DFT results

crystal & space group & functional & magnetic moment per atom [μB per atom] \\
\hline
Sc2Th2Y6Ca2C15 & P2/m & DFT-PBEsol & 0.00 \\